Computed values

Task: estimate the DFT (PBEsol) result for the (10-10) surface of MgCN2 [R-3m] (5.6 Å film) (remark: doubtful: the cells may differ in a second way, such as a distortion that only some of them made, so their differences needn't come from the stated change).
Answer: E_vac − E_CBM 4.07 eV

Task: estimate the DFT (PBEsol) result for the (100) Ag2GeS3 surface [Imm2] (5.7 Å film).
Answer: E_vac − E_CBM 4.67 eV